Relaxed structures from a DFT study of interstitial O near the interface of amorphous HfO2 on amorphous In2O3

They can include metastable forms and reference structures, such as a clean host or a free molecule. Learned potentials proposed many of the starting structures, and made any amorphous part.

A periodic cell (Hf40In52O159), relaxed in HSE06:
251
Lattice="11 0 0 0 11 0 0 0 26.2338" pbc="T T T"
O 7.776 3.625 0.041
O 10.837 9.45 0.023
O 9.547 7.129 0.328
Hf 7.733 8.051 0.286
O 5.779 9.346 0.342
O 10.976 4.502 0.438
Hf 5.697 5.362 0.408
In 1.838 5.58 0.524
O 3.976 6.319 0.5
O 1.032 0.804 0.592
In 9.796 0.186 0.669
O 7.693 0.85 0.742
O 2.712 3.591 1.031
O 2.689 9.658 1.115
In 4.108 8.2 1.305
In 5.719 0.263 1.436
In 0.738 2.854 1.443
O 6.674 6.926 1.621
O 3.773 1.206 1.657
O 8.626 9.336 1.684
O 9.879 1.914 1.941
In 10.793 8.247 1.886
O 1.602 7.155 2.024
In 7.908 2.803 2.071
O 5.585 4.526 2.204
In 2.086 0.122 2.47
O 6.099 1.942 2.669
In 4.191 3.01 2.739
O 0.999 4.703 2.919
O 0.24 10.069 3.066
O 8.267 4.611 3.154
O 1.338 1.916 3.318
O 4.251 7.535 3.317
O 5.66 10.176 3.317
In 7.52 9.215 3.386
In 6.56 5.888 3.484
In 10.165 5.299 3.635
O 10.086 7.398 3.723
In 2.39 6.397 3.773
In 10.274 1.444 3.975
O 8.243 1.963 4.136
O 3.484 4.494 4.187
O 7.232 7.556 4.463
O 2.684 10.547 4.531
In 6.338 0.943 4.614
O 4.347 2.017 4.686
In 1.572 3.588 4.674
O 10.432 3.404 4.82
In 4.243 9.044 4.804
In 0.809 9.551 5.033
O 7.908 10.426 4.993
O 2.26 8.006 5.245
O 6.397 5.035 5.447
In 8.278 3.598 5.481
O 1.272 5.57 5.571
In 8.99 7.501 5.645
O 10.732 0.437 5.7
O 9.236 5.48 5.684
In 4.789 3.738 5.834
In 3.209 0.871 6.151
O 6.684 2.421 6.231
O 5.103 10.733 6.19
O 1.833 2.533 6.438
O 10.384 8.876 6.456
O 4.65 7.959 6.597
In 9.02 10.525 6.688
In 10.76 4.927 7.016
In 2.603 6.727 6.968
O 4.168 5.243 7.225
In 6.012 6.375 7.156
O 7.608 7.879 7.171
In 0.336 1.591 7.538
O 4.212 2.372 7.481
O 9.661 3.107 7.465
O 1.902 10.914 7.64
In 6.007 1.391 7.879
In 5.726 9.369 7.853
O 1.558 5.022 8.144
O 7.419 10.787 8.077
O 10.079 6.45 8.295
O 10.145 0.107 8.399
O 1.685 7.702 8.539
In 2.965 3.631 8.55
O 7.278 5.174 8.606
In 0.419 9.31 8.596
O 4.722 10.979 9.016
In 8.287 7.189 9.061
O 5.941 7.7 9.087
In 8.709 3.517 9.345
O 1.517 2.184 9.375
In 2.687 0.378 9.611
O 6.627 2.396 9.606
In 0.688 6.094 9.695
O 9.592 8.883 9.675
O 10.436 4.403 10.013
In 8.635 10.821 9.99
O 4.052 4.233 10.16
In 6.039 4.492 10.165
O 1.397 9.999 10.438
O 9.33 1.828 10.628
O 6.705 10.026 10.834
In 5.614 0.822 10.859
In 0.368 2.932 11.082
O 7.94 7.342 11.144
In 5.688 8.037 11.143
O 3.644 1.143 11.337
O 7.822 4.272 11.301
O 3.583 7.481 11.278
O 0.476 7.195 11.426
O 1.673 4.782 11.517
O 5.742 5.935 11.685
In 9.705 8.307 11.781
In 3.659 5.461 11.919
In 2.001 8.633 11.876
O 9.055 10.319 12.055
In 8.286 2.608 12.424
O 6.752 1.201 12.499
O 1.001 1.654 12.724
In 7.685 5.906 12.678
O 10.24 3.715 12.856
In 0.234 5.549 12.928
In 3.091 2.245 13.016
O 4.427 3.762 13.077
O 5.811 8.736 13.163
In 7.21 10.277 13.214
In 10.524 0.061 13.29
O 0.191 9.108 13.265
O 9.51 6.829 13.361
O 3.103 9.159 13.558
O 9.286 1.603 14.003
O 7.181 3.498 14.165
O 1.568 4.035 14.221
O 3.995 6.154 14.152
O 6.748 6.073 14.498
O 3.668 1.084 14.624
Hf 0.138 2.723 14.585
O 0.796 6.528 14.694
Hf 4.511 8.157 14.693
O 8.692 9.306 14.67
Hf 5.397 4.397 14.759
In 2.255 10.517 14.837
O 0.523 0.631 15.115
Hf 10.423 8.077 15.083
O 6.895 0.402 15.156
Hf 2.427 5.564 15.495
Hf 7.953 2.248 15.596
O 9.684 3.686 15.617
O 1.159 8.927 15.69
O 6.15 8.458 15.825
O 3.594 3.931 15.868
O 3.84 9.846 16.109
Hf 4.944 0.691 16.221
O 9.252 6.568 16.24
O 5.914 2.646 16.283
O 3.313 7.27 16.306
Hf 7.183 6.884 16.37
Hf 8.075 10.112 16.478
O 9.158 0.86 16.591
O 0.896 2.547 16.612
O 5.788 5.405 16.613
O 10.001 9.347 16.877
Hf 9.416 4.771 17.267
O 1.712 5.157 17.346
Hf 2.215 8.591 17.329
Hf 0.094 0.885 17.403
O 8.087 3.258 17.444
O 6.262 10.771 17.487
O 3.737 1.338 17.697
Hf 2.605 3.225 17.675
O 7.79 8.411 17.771
O 1.522 10.522 17.837
Hf 6.268 4.022 17.942
O 0.631 7.559 18.149
O 7.662 5.655 18.195
O 4.322 4.049 18.385
O 10.588 4.487 18.811
Hf 9.849 8.639 18.792
O 8.5 10.406 18.845
O 1.547 1.768 18.966
O 10.13 1.563 19.104
O 3.109 9.065 19.144
Hf 6.583 9.74 19.151
Hf 2.897 0.178 19.348
Hf 1.119 5.868 19.341
O 5.9 7.93 19.546
O 2.121 4.031 19.626
O 3.106 6.386 19.66
O 9.08 7.167 19.914
O 4.907 10.706 19.902
O 6.267 4.401 20.01
Hf 0.283 2.943 20.202
Hf 7.193 6.337 20.213
Hf 4.136 4.652 20.309
O 10.498 9.859 20.263
Hf 8.983 0.571 20.492
O 4.569 2.462 20.451
Hf 4.03 7.886 20.531
O 7.276 1.773 20.687
O 0.526 7.371 20.702
O 3.54 1.604 20.944
O 7.174 10.268 21.098
O 0.285 4.854 21.231
O 5.207 6.324 21.226
O 1.949 10.72 21.214
O 8.471 5.066 21.284
O 9.623 2.43 21.423
Hf 5.583 0.878 21.517
Hf 0.812 9.069 21.748
Hf 7.524 3.403 21.932
Hf 9.925 6.438 21.872
O 1.099 2.388 22.044
O 7.662 7.466 21.993
O 3.21 4.501 22.058
O 2.8 8.101 22.071
O 9.346 0.04 22.427
O 9.967 8.417 22.638
O 5.679 2.512 22.792
O 4.325 10.892 22.778
Hf 2.506 0.994 22.897
Hf 8.006 9.485 22.91
O 6.435 4.793 23.043
Hf 1.36 4.358 23.07
O 0.717 6.393 23.196
Hf 10.268 1.703 23.353
Hf 6.365 6.763 23.431
O 6.04 8.773 23.522
Hf 4.507 4.189 23.634
O 8.336 2.832 23.651
O 6.929 0.112 23.782
O 4.481 6.325 23.827
O 1.108 8.955 23.834
O 0.837 0.492 23.878
O 2.984 2.724 23.907
O 9.317 6.135 23.936
Hf 2.589 7.231 24.015
O 10.856 3.531 24.088
O 2.485 5.147 24.573
Hf 5.019 10.229 24.575
Hf 10.452 7.771 24.71
O 8.525 8.829 24.783
O 3.149 0.343 24.899
O 3.49 8.825 24.966
O 9.364 1.093 25.082
Hf 7.389 1.683 25.094
In 9.416 4.553 25.314
O 6.848 6.527 25.368
O 5.011 3.812 25.548
Hf 1.722 10.057 25.548
O 1.259 7.286 25.625
O 5.449 1.044 25.651
In 3.558 2.157 25.94

A periodic cell (Hf40In52O159, charge -1, net moment 1 μB), relaxed in HSE06:
251
Lattice="11 0 0 0 11 0 0 0 26.2338" pbc="T T T"
O 10.872 9.5 0.057
Hf 7.72 8.125 0.245
Hf 5.543 5.505 0.33
O 9.517 7.19 0.318
O 5.808 9.476 0.301
O 10.997 4.508 0.374
In 9.83 0.237 0.647
In 1.772 5.665 0.563
O 3.846 6.44 0.559
O 1.065 0.82 0.684
O 7.733 0.873 0.771
O 2.717 3.658 0.997
O 2.762 9.662 1.19
In 5.726 0.357 1.412
In 0.77 2.894 1.449
In 4.292 8.293 1.382
O 3.783 1.279 1.626
O 6.479 7.153 1.637
O 8.642 9.346 1.709
O 9.91 1.966 1.922
In 10.712 8.325 1.925
In 7.945 2.848 2.034
O 5.577 4.62 2.11
O 1.454 7.183 2.085
In 2.127 0.157 2.503
O 6.112 2.038 2.648
In 4.197 3.087 2.689
O 0.987 4.707 2.895
O 8.278 4.694 3.042
O 0.222 10.142 3.122
O 1.361 1.945 3.339
O 5.647 10.217 3.265
In 6.56 5.922 3.429
O 4.205 7.577 3.373
In 7.483 9.222 3.37
In 10.165 5.323 3.629
O 10.03 7.419 3.75
In 2.364 6.456 3.779
In 10.291 1.44 3.946
O 8.259 1.997 4.101
O 3.481 4.535 4.162
O 7.19 7.572 4.47
O 2.69 10.567 4.537
In 6.344 0.976 4.565
O 4.346 2.046 4.647
In 1.575 3.615 4.67
O 10.431 3.421 4.793
In 4.232 9.069 4.848
O 7.9 10.447 4.971
In 0.812 9.595 5.076
O 2.243 8.039 5.295
O 6.409 5.035 5.401
In 8.307 3.585 5.503
O 1.262 5.589 5.561
In 8.967 7.51 5.633
O 10.711 0.466 5.709
O 9.23 5.484 5.689
In 4.793 3.756 5.799
In 3.219 0.903 6.127
O 5.117 10.74 6.149
O 6.69 2.423 6.196
O 1.828 2.555 6.439
O 10.368 8.881 6.471
O 4.659 7.959 6.617
In 9.011 10.537 6.677
In 10.758 4.932 7.025
In 2.607 6.721 6.981
In 6.026 6.36 7.131
O 4.179 5.242 7.208
O 7.613 7.87 7.177
O 4.226 2.378 7.448
O 9.647 3.099 7.436
In 0.341 1.576 7.538
O 1.906 10.902 7.574
In 6.013 1.367 7.817
In 5.758 9.347 7.852
O 1.572 5.006 8.131
O 7.426 10.775 8.067
O 10.084 6.424 8.337
O 10.152 0.081 8.4
In 2.963 3.598 8.543
O 7.278 5.154 8.587
O 1.673 7.667 8.55
In 0.376 9.25 8.592
O 4.728 10.95 8.938
In 8.28 7.159 9.079
O 5.956 7.662 9.082
In 8.714 3.478 9.341
O 1.53 2.141 9.357
In 2.688 0.316 9.549
O 6.63 2.385 9.543
In 0.709 6.032 9.726
O 9.573 8.856 9.704
O 10.479 4.308 9.97
In 8.658 10.79 10.015
In 6.039 4.471 10.147
O 4.052 4.179 10.166
O 1.409 9.944 10.382
O 9.31 1.788 10.614
In 5.638 0.81 10.761
O 6.688 10 10.792
In 0.395 2.874 11.108
In 5.667 7.981 11.123
O 3.676 1.072 11.245
O 7.93 7.291 11.164
O 3.565 7.426 11.238
O 7.823 4.24 11.282
O 0.447 7.155 11.432
O 1.669 4.781 11.515
O 5.737 5.888 11.687
In 9.683 8.259 11.826
In 1.978 8.591 11.84
In 3.658 5.421 11.943
O 8.988 10.262 12.101
O 6.71 1.213 12.442
In 8.297 2.572 12.411
In 7.669 5.85 12.708
O 1.126 1.742 12.754
O 10.227 3.683 12.845
In 3.173 2.156 12.927
In 0.234 5.514 12.966
O 4.443 3.712 13.095
O 5.806 8.68 13.119
In 7.097 10.281 13.149
O 0.187 9.015 13.292
O 9.494 6.761 13.393
O 3.106 9.095 13.498
In 10.194 10.773 13.713
O 9.289 1.594 14.003
O 3.981 6.101 14.127
O 7.207 3.439 14.153
O 1.508 4.093 14.269
O 3.728 0.982 14.523
Hf 0.172 2.666 14.54
O 6.731 5.97 14.546
O 0.806 6.506 14.744
Hf 4.503 8.107 14.672
O 8.819 9.34 14.68
Hf 5.417 4.306 14.788
In 2.259 10.465 14.755
O 6.938 0.335 15.104
O 0.539 0.573 15.115
Hf 10.473 7.984 15.181
Hf 2.447 5.526 15.507
Hf 7.968 2.209 15.61
O 9.689 3.605 15.651
O 6.187 8.401 15.727
O 1.191 8.916 15.702
O 3.606 3.874 15.896
O 3.862 9.775 16.026
Hf 4.958 0.627 16.152
O 5.923 2.603 16.236
O 9.21 6.502 16.249
O 3.357 7.226 16.281
Hf 7.14 6.829 16.429
Hf 8.093 10.054 16.513
O 9.188 0.795 16.563
O 0.936 2.475 16.564
O 5.713 5.343 16.686
O 10.011 9.247 16.942
Hf 9.39 4.722 17.277
Hf 2.305 8.566 17.337
Hf 0.136 0.831 17.415
O 1.785 5.095 17.363
O 6.272 10.728 17.444
O 3.663 1.212 17.522
O 8.041 3.215 17.474
Hf 2.597 3.158 17.626
O 7.726 8.367 17.715
O 1.498 10.422 17.905
Hf 6.254 3.991 18.004
O 0.713 7.5 18.093
O 7.65 5.608 18.243
O 4.418 3.446 18.552
O 10.633 4.471 18.754
O 8.493 10.348 18.82
O 1.533 1.708 18.926
Hf 10.022 8.622 18.909
O 10.101 1.582 19.025
O 3.329 9.052 19.049
Hf 6.575 9.663 19.108
Hf 2.995 0.16 19.305
Hf 1.218 5.863 19.349
O 5.844 7.842 19.419
O 2.152 3.934 19.61
O 3.132 6.327 19.604
O 8.992 7.258 19.909
O 5.011 10.79 19.853
Hf 0.268 2.952 20.124
O 6.132 4.475 20.082
Hf 7.124 6.401 20.245
O 10.5 9.987 20.295
Hf 8.949 0.594 20.433
Hf 4.092 3.675 20.526
Hf 4.012 7.734 20.521
O 7.218 1.806 20.619
O 0.411 7.53 20.57
O 3.696 1.712 20.763
O 7.135 10.2 21.049
O 0.292 4.963 21.143
O 2.233 10.575 21.057
O 9.662 2.438 21.345
O 8.448 5.13 21.29
Hf 5.611 0.78 21.528
O 5.441 6.668 21.519
Hf 9.897 6.583 21.839
Hf 0.862 9.217 21.791
O 1.235 2.577 21.937
Hf 7.449 3.494 21.851
O 3.213 4.717 21.992
O 7.79 7.54 22.041
O 5.382 2.86 22.14
O 2.768 8.065 22.069
O 9.047 0.182 22.408
O 0.497 0.198 22.491
O 9.986 8.551 22.678
O 4.247 10.962 22.746
Hf 2.406 1.029 22.752
Hf 7.982 9.544 22.901
Hf 1.309 4.463 22.979
O 0.68 6.505 23.144
O 6.449 4.785 23.195
Hf 10.227 1.682 23.289
Hf 6.414 6.804 23.395
O 8.204 2.751 23.52
O 6.722 0.293 23.573
Hf 4.424 4.351 23.626
O 6.102 8.823 23.625
O 3.062 2.748 23.821
O 10.746 3.616 23.92
O 9.292 6.26 23.943
O 1.163 9.074 23.892
O 4.525 6.401 24.01
Hf 2.598 7.302 24.02
O 0.923 0.897 24.318
O 2.467 5.194 24.495
Hf 5.008 10.317 24.555
Hf 10.454 7.884 24.708
O 8.54 8.991 24.823
O 3.195 0.372 24.934
O 9.333 1.044 25.022
O 3.514 8.875 24.979
Hf 7.434 1.736 25.109
In 9.44 4.647 25.262
O 6.868 6.565 25.421
O 4.988 3.883 25.53
O 5.496 1.135 25.632
O 1.236 7.314 25.605
Hf 1.803 10.096 25.634
In 3.55 2.225 25.875
O 7.893 3.552 26.184

A periodic cell (Hf40In52O159, charge -1, net moment 1 μB), relaxed in HSE06:
251
Lattice="11 0 0 0 11 0 0 0 26.2338" pbc="T T T"
O 10.874 9.517 0.032
O 9.537 7.194 0.318
Hf 7.736 8.122 0.253
O 5.784 9.464 0.316
O 0.002 4.542 0.382
Hf 5.572 5.531 0.373
In 9.844 0.253 0.631
O 1.056 0.868 0.584
In 1.791 5.686 0.558
O 3.869 6.466 0.559
O 7.752 0.85 0.759
O 2.731 3.679 1.021
O 2.717 9.71 1.115
In 5.745 0.351 1.416
In 0.771 2.916 1.426
In 4.218 8.332 1.367
O 3.795 1.284 1.634
O 6.547 7.127 1.655
O 8.651 9.344 1.713
O 9.921 1.974 1.919
In 10.728 8.335 1.905
In 7.957 2.847 2.041
O 5.583 4.628 2.147
O 1.487 7.216 2.078
In 2.111 0.173 2.456
O 6.125 2.035 2.642
In 4.207 3.093 2.707
O 1.003 4.74 2.904
O 8.296 4.682 3.07
O 0.227 10.165 3.097
O 1.367 1.961 3.308
O 5.663 10.228 3.275
O 4.196 7.616 3.352
In 7.491 9.213 3.372
In 6.593 5.918 3.45
In 10.178 5.341 3.638
O 10.046 7.44 3.749
In 2.369 6.466 3.78
In 10.305 1.447 3.939
O 8.27 1.991 4.105
O 3.488 4.546 4.179
O 7.197 7.576 4.489
O 2.689 10.581 4.515
In 6.356 0.976 4.569
O 4.362 2.053 4.651
In 1.581 3.624 4.665
O 10.442 3.425 4.788
In 4.234 9.085 4.846
O 7.903 10.438 4.98
In 0.816 9.602 5.056
O 2.247 8.049 5.293
O 6.422 5.035 5.42
In 8.32 3.586 5.501
O 1.267 5.597 5.57
In 8.978 7.519 5.644
O 10.72 0.469 5.701
O 9.243 5.492 5.691
In 4.801 3.76 5.81
In 3.22 0.906 6.12
O 6.703 2.419 6.202
O 5.115 10.744 6.155
O 1.833 2.554 6.427
O 10.379 8.891 6.468
O 4.662 7.963 6.614
In 9.018 10.545 6.678
In 10.765 4.94 7.033
In 2.612 6.727 6.982
In 6.029 6.366 7.14
O 4.184 5.247 7.22
O 7.616 7.872 7.189
O 4.228 2.383 7.45
O 9.654 3.105 7.436
In 0.349 1.581 7.534
O 1.912 10.908 7.577
In 6.014 1.371 7.823
In 5.757 9.347 7.86
O 1.577 5.008 8.139
O 7.429 10.777 8.078
O 10.087 6.432 8.343
O 10.158 0.087 8.399
In 2.971 3.604 8.551
O 7.281 5.155 8.6
O 1.678 7.671 8.553
In 0.38 9.252 8.591
O 4.73 10.954 8.945
In 8.28 7.16 9.089
O 5.949 7.662 9.092
In 8.713 3.488 9.339
O 1.534 2.146 9.358
In 2.687 0.319 9.555
O 6.624 2.387 9.552
In 0.715 6.039 9.733
O 9.57 8.86 9.699
O 10.478 4.316 9.971
In 8.659 10.798 10.01
O 4.052 4.181 10.18
In 6.038 4.475 10.158
O 1.412 9.941 10.388
O 9.306 1.799 10.608
In 5.633 0.805 10.77
O 6.671 9.985 10.816
In 0.388 2.878 11.107
In 5.657 7.981 11.142
O 7.926 7.291 11.175
O 3.672 1.059 11.263
O 7.82 4.248 11.291
O 3.558 7.424 11.255
O 0.444 7.164 11.44
O 1.666 4.79 11.515
O 5.731 5.888 11.706
In 9.678 8.267 11.821
In 1.978 8.597 11.858
In 3.653 5.419 11.96
O 8.994 10.273 12.079
O 6.71 1.203 12.447
In 8.285 2.575 12.41
O 1.115 1.751 12.75
In 7.662 5.852 12.725
O 10.217 3.691 12.848
In 3.163 2.142 12.946
In 0.236 5.514 12.969
O 4.417 3.712 13.111
In 7.092 10.264 13.148
O 5.786 8.668 13.153
O 0.169 9.018 13.306
O 9.49 6.764 13.399
O 3.089 9.08 13.535
In 10.163 10.775 13.72
O 9.266 1.6 13.997
O 7.18 3.438 14.158
O 3.986 6.104 14.17
O 1.499 4.1 14.275
Hf 0.161 2.669 14.536
O 3.681 0.986 14.569
O 6.734 5.969 14.57
O 8.746 9.345 14.622
Hf 4.495 8.117 14.722
Hf 5.395 4.306 14.803
O 0.799 6.504 14.75
In 2.231 10.449 14.792
O 6.88 0.33 15.113
O 0.511 0.572 15.109
Hf 10.445 7.968 15.146
Hf 2.435 5.527 15.532
Hf 7.938 2.198 15.609
O 9.678 3.579 15.666
O 1.166 8.896 15.725
O 6.205 8.405 15.784
O 3.589 3.869 15.915
O 3.853 9.771 16.054
Hf 4.922 0.625 16.192
O 5.888 2.595 16.247
O 9.2 6.475 16.265
O 3.32 7.24 16.323
Hf 7.138 6.799 16.449
O 9.144 0.757 16.52
O 0.942 2.474 16.549
Hf 8.034 10.033 16.478
O 5.691 5.339 16.699
O 9.953 9.214 16.843
Hf 9.384 4.687 17.302
Hf 0.089 0.863 17.405
O 1.769 5.079 17.379
Hf 2.226 8.558 17.385
O 8.007 3.204 17.465
O 6.25 10.713 17.466
O 3.647 1.166 17.608
Hf 2.575 3.152 17.649
O 7.767 8.341 17.771
O 1.442 10.434 17.91
Hf 6.229 3.977 18.012
O 0.645 7.486 18.123
O 7.631 5.589 18.251
O 4.399 3.43 18.574
O 10.627 4.454 18.773
Hf 9.874 8.575 18.793
O 8.495 10.346 18.802
O 1.504 1.706 18.916
O 10.007 1.661 18.923
Hf 6.565 9.668 19.132
O 3.165 9.062 19.172
Hf 2.916 0.162 19.37
Hf 1.19 5.824 19.375
O 5.815 7.843 19.395
O 2.143 3.914 19.64
O 3.125 6.3 19.582
O 9.027 7.17 19.908
O 4.959 10.727 19.889
O 6.116 4.463 20.09
Hf 0.288 2.894 20.191
Hf 7.119 6.388 20.242
O 10.45 9.806 20.255
Hf 9.046 0.568 20.411
Hf 4.007 7.691 20.514
O 7.24 1.768 20.637
Hf 4.08 3.669 20.551
O 0.491 7.41 20.65
O 3.686 1.689 20.772
O 7.144 10.188 21.057
O 10.917 1.043 21.193
O 0.278 4.928 21.184
O 1.978 10.71 21.214
O 8.404 5.134 21.308
O 9.543 2.635 21.373
Hf 5.642 0.761 21.519
O 5.455 6.668 21.519
Hf 0.837 9.082 21.737
Hf 9.888 6.53 21.845
Hf 7.445 3.474 21.852
O 1.361 2.68 22.015
O 3.241 4.756 22.019
O 7.789 7.55 22.027
O 5.376 2.841 22.145
O 2.772 8.075 22.057
O 9.103 0.139 22.465
O 9.995 8.517 22.653
O 4.265 10.947 22.741
Hf 2.515 1.115 22.811
Hf 7.992 9.538 22.902
Hf 1.329 4.488 23.021
Hf 10.247 1.711 23.229
O 6.445 4.791 23.207
O 0.669 6.504 23.192
Hf 6.439 6.81 23.399
O 6.733 0.303 23.568
O 8.207 2.787 23.551
Hf 4.449 4.395 23.656
O 6.112 8.832 23.651
O 0.867 0.615 23.819
O 1.13 9.043 23.837
O 3.112 2.799 23.889
O 9.275 6.232 23.937
O 10.786 3.595 23.968
O 4.537 6.446 24.002
Hf 2.605 7.321 24.021
O 2.493 5.23 24.535
Hf 5.012 10.328 24.554
Hf 10.461 7.857 24.698
O 8.556 8.97 24.813
O 3.165 0.446 24.897
O 3.489 8.929 24.942
O 9.389 1.091 25.014
Hf 7.465 1.724 25.104
In 9.437 4.618 25.259
O 6.879 6.571 25.426
Hf 1.76 10.14 25.532
O 5.507 1.13 25.637
O 5.017 3.918 25.563
O 1.256 7.349 25.613
In 3.597 2.254 25.915
O 7.9 3.541 26.207

A periodic cell (Hf40In52O159, charge -2), relaxed in HSE06:
251
Lattice="11 0 0 0 11 0 0 0 26.2338" pbc="T T T"
O 10.88 9.529 0.037
O 9.548 7.204 0.326
Hf 7.743 8.126 0.252
O 5.794 9.464 0.343
O 10.995 4.552 0.377
Hf 5.582 5.525 0.37
In 1.791 5.69 0.537
In 9.867 0.283 0.593
O 1.068 0.881 0.588
O 3.876 6.459 0.574
O 7.772 0.857 0.77
O 2.734 3.677 1.03
O 2.706 9.706 1.122
In 4.212 8.335 1.349
In 5.758 0.356 1.419
In 0.774 2.928 1.422
O 3.802 1.28 1.643
O 6.569 7.116 1.668
O 8.653 9.337 1.724
O 9.935 1.984 1.92
In 10.725 8.344 1.9
In 7.962 2.83 2.032
O 1.473 7.205 2.083
O 5.585 4.625 2.152
In 2.114 0.177 2.451
O 6.127 2.035 2.656
In 4.207 3.093 2.705
O 0.996 4.731 2.912
O 8.284 4.641 3.148
O 0.23 10.17 3.111
O 1.374 1.96 3.316
O 4.198 7.618 3.344
O 5.666 10.229 3.291
In 7.489 9.202 3.371
In 6.581 5.921 3.453
In 10.182 5.347 3.646
In 2.376 6.462 3.771
O 10.037 7.441 3.752
In 10.318 1.432 3.933
O 8.281 1.947 4.098
O 3.484 4.551 4.182
O 7.188 7.572 4.502
O 2.697 10.577 4.522
In 6.361 0.966 4.571
O 4.356 2.058 4.655
In 1.578 3.62 4.668
O 10.438 3.417 4.798
In 4.244 9.085 4.839
O 7.899 10.409 4.999
In 0.824 9.599 5.06
O 2.252 8.041 5.292
In 8.306 3.598 5.435
O 6.407 5.045 5.426
O 1.255 5.594 5.572
In 8.975 7.523 5.647
O 10.729 0.466 5.709
O 9.239 5.495 5.701
In 4.796 3.764 5.81
In 3.224 0.908 6.122
O 6.711 2.429 6.189
O 5.126 10.762 6.166
O 1.839 2.557 6.434
O 10.388 8.886 6.474
O 4.672 7.978 6.611
In 9.028 10.547 6.681
In 10.756 4.926 7.035
In 2.599 6.72 6.978
In 6.026 6.372 7.143
O 4.178 5.255 7.221
O 7.62 7.873 7.2
In 0.35 1.582 7.54
O 4.236 2.39 7.454
O 9.671 3.092 7.454
O 1.92 10.911 7.583
In 6.022 1.374 7.812
In 5.766 9.352 7.862
O 1.572 5.002 8.142
O 7.437 10.783 8.082
O 10.089 6.423 8.35
O 10.165 0.08 8.406
In 2.97 3.603 8.555
O 7.279 5.157 8.604
O 1.679 7.666 8.554
In 0.382 9.248 8.596
O 4.735 10.958 8.945
In 8.282 7.153 9.094
O 5.944 7.663 9.093
In 8.716 3.48 9.342
O 1.537 2.144 9.364
O 6.628 2.387 9.546
In 2.691 0.319 9.56
In 0.715 6.033 9.738
O 9.573 8.853 9.705
O 10.474 4.316 9.988
In 8.662 10.792 10.016
O 4.052 4.183 10.181
In 6.038 4.472 10.16
O 1.419 9.936 10.391
O 9.308 1.793 10.613
In 5.639 0.803 10.766
O 6.674 9.981 10.81
In 0.389 2.875 11.115
In 5.656 7.978 11.144
O 7.926 7.285 11.178
O 3.677 1.061 11.264
O 7.819 4.241 11.292
O 3.557 7.419 11.257
O 0.445 7.16 11.443
O 1.669 4.787 11.518
O 5.733 5.885 11.707
In 9.678 8.26 11.827
In 1.977 8.591 11.866
In 3.656 5.416 11.973
O 8.995 10.267 12.083
O 6.716 1.197 12.441
In 8.288 2.571 12.418
In 7.662 5.843 12.729
O 1.118 1.746 12.75
O 10.218 3.686 12.853
In 3.163 2.137 12.954
In 0.24 5.505 12.976
O 4.425 3.704 13.111
O 5.783 8.667 13.152
In 7.093 10.26 13.158
O 0.168 9.009 13.308
O 9.491 6.754 13.398
O 3.088 9.073 13.54
In 10.161 10.764 13.732
O 9.273 1.594 14
O 7.185 3.43 14.159
O 3.983 6.095 14.173
O 1.504 4.088 14.275
Hf 0.164 2.66 14.546
O 3.687 0.975 14.565
O 6.735 5.96 14.572
O 8.743 9.336 14.621
Hf 4.494 8.111 14.732
Hf 5.394 4.295 14.814
O 0.797 6.487 14.76
In 2.239 10.438 14.812
O 6.89 0.327 15.108
O 0.517 0.561 15.11
Hf 10.448 7.959 15.151
Hf 2.437 5.509 15.55
Hf 7.944 2.195 15.618
O 9.682 3.573 15.671
O 1.173 8.875 15.727
O 6.21 8.396 15.779
O 3.593 3.86 15.917
O 3.871 9.763 16.048
Hf 4.923 0.623 16.2
O 5.894 2.592 16.245
O 9.206 6.475 16.266
O 3.322 7.229 16.328
O 9.15 0.753 16.523
O 0.944 2.466 16.546
Hf 7.145 6.795 16.451
Hf 8.035 10.033 16.484
O 5.695 5.336 16.702
O 9.956 9.213 16.832
Hf 9.388 4.683 17.316
Hf 0.103 0.855 17.417
O 1.773 5.064 17.394
Hf 2.215 8.528 17.406
O 8.006 3.201 17.47
O 6.262 10.718 17.462
O 3.645 1.174 17.593
Hf 2.562 3.134 17.681
O 7.765 8.34 17.771
O 1.458 10.415 17.899
Hf 6.23 3.976 18.023
O 0.64 7.468 18.144
O 7.636 5.592 18.247
O 4.393 3.441 18.578
O 10.617 4.458 18.785
Hf 9.859 8.566 18.781
O 8.502 10.338 18.826
O 1.501 1.683 18.91
O 10.012 1.664 18.912
O 3.189 9.035 19.159
Hf 6.569 9.688 19.153
Hf 2.912 0.144 19.381
Hf 1.175 5.791 19.414
O 5.815 7.866 19.412
O 3.13 6.259 19.6
O 2.121 3.883 19.671
O 4.958 10.773 19.848
O 9.04 7.165 19.911
O 6.124 4.476 20.079
Hf 7.121 6.403 20.238
O 10.472 9.767 20.226
Hf 0.245 2.828 20.266
Hf 9.114 0.597 20.435
Hf 4.002 7.668 20.522
O 7.226 1.758 20.618
Hf 4.072 3.688 20.559
O 0.522 7.394 20.691
O 3.664 1.705 20.773
O 7.083 10.18 21.09
O 10.955 1.004 21.21
O 0.267 4.925 21.213
O 2.12 10.622 21.221
O 9.418 2.761 21.349
O 8.365 5.201 21.346
Hf 5.629 0.788 21.488
O 5.46 6.653 21.523
Hf 0.838 9.11 21.72
Hf 7.481 3.477 21.828
Hf 9.885 6.546 21.86
O 3.229 4.755 22.04
O 7.78 7.591 22.025
O 1.327 2.678 22.078
O 5.369 2.86 22.128
O 2.784 8.038 22.071
O 9.079 0.154 22.468
O 9.998 8.531 22.66
Hf 2.507 1.097 22.804
O 4.299 10.972 22.76
Hf 7.978 9.55 22.913
Hf 1.319 4.499 23.049
Hf 10.272 1.724 23.123
O 6.448 4.785 23.239
O 0.643 6.497 23.241
Hf 6.459 6.797 23.397
O 6.757 0.291 23.617
O 8.195 2.813 23.568
Hf 4.465 4.385 23.657
O 6.116 8.821 23.688
O 0.877 0.596 23.818
O 1.143 9.037 23.829
O 3.131 2.782 23.892
O 9.245 6.246 23.944
O 10.778 3.597 23.97
O 4.549 6.438 24.012
Hf 2.62 7.324 24.026
O 2.49 5.233 24.562
Hf 5.026 10.336 24.559
Hf 10.467 7.857 24.696
O 8.567 8.976 24.824
O 3.172 0.435 24.906
O 9.41 1.105 24.987
O 3.501 8.923 24.958
Hf 7.492 1.709 25.083
In 9.421 4.596 25.236
O 6.881 6.577 25.437
Hf 1.762 10.133 25.516
O 5.007 3.918 25.576
O 1.27 7.379 25.627
O 5.515 1.134 25.654
In 3.6 2.247 25.915
O 7.891 3.555 26.229
